Within r2SCAN+rVV10, BaMg2Sn2 (P4/nmm) is found to have a formation energy from the elements of -0.59 eV atom⁻¹.

Within r2SCAN+rVV10, for the best-conducting or the mean polarisation, trigonal Li3NTl (P3m1) is found to have a photon energy at which the imaginary part of the interband dielectric function reaches 1 (highest-conductivity polarization or polarization average) of 0.75 eV and a first plasmon energy Ep (best-conducting or mean polarisation) of 5.20 eV.

hexagonal F3LiRa (P63/mmc) was studied in hybrid DFT (HSE06), where its computed band-gap energy equals 9.36 eV.

Within DFT (r2SCAN), PdH (Fm-3m) is found to have a crystallographic density Dx of 10.28 g/cm³, an E_compound − E_competing phases of 51 meV per atom and a total DOS at the Fermi energy of 0.23 per eV per atom.

monoclinic Br2Cl2La4Os (C2/c) (temperature: 300) was studied in Boltzmann equation in PET-MAD, on a structure that the potential relaxed and DFT didn't, where its orientationally averaged κph at T = 300 K from the BTE with MLIP force constants equals 0.52 W/mK, its lattice thermal conductivity along the most conductive direction at 300 K from the Boltzmann transport equation with a machine-learned potential equals 0.64 W/mK, its min. principal κL (300 K, BTE, MLIP) equals 0.45 W/mK, its max/min LTC anisotropy at 300 K (MLIP-BTE) equals 1.42, its orientation-averaged phonon thermal conductivity at 300 K excluding phonon-isotope scattering (BTE with MLIP force constants) equals 0.52 W/mK and its phonon ⟨Γ/ω⟩ at 300 K (MLIP, BTE) equals 5.7 %.

Within r2SCAN+rVV10, RbSbBr4 (Pnna) is found to have a magnetization M of 0.00 μB per atom.

rhombohedral BNaO2 (R-3c) was studied in DFT (r2SCAN), where its magnetization M equals 0.00 μB per atom.

Experiment gives HgI2 (P42/nmc) a cohesive energy of 1.31 eV per atom (heats of formation). Experiment gives HgI2 (α (red, tetragonal), P42/nmc) a density of 6.3 g/cm³. HgI2 (P-3m1) was studied in r2SCAN+rVV10, where its crystallographic density Dx equals 6.95 g/cm³, its E_compound − E_competing phases equals 38 meV per atom and its cohesive energy equals 1.51 eV atom⁻¹.

CrS (P42/mmc) was studied in r2SCAN, averaged at 300 K, where its average hole effective mass equals 5.58 mₑ.

Ti2TcH2 (I4/mmm) was studied in DFT (PBEsol), where its crystallographic density Dx equals 6.50 g/cm³ and its total DOS at the Fermi energy equals 0.32 per eV per atom.

Within DFT (r2SCAN), orthorhombic AuCaMg (Pnma) is found to have an energy width ΔE of the transparent range above the lowest plasmon resonance of 0.00 eV, a hyperbolic window width ΔE of 0.00 eV, a chroma √(a*² + b*²) of 1, a L* value of 88, an a* of -1 and a b* of 0.00.

Within r2SCAN+U, rhombohedral F6FeLi2Rb (R-3) is found to have a mean atomic volume of 13.5 Å³/atom.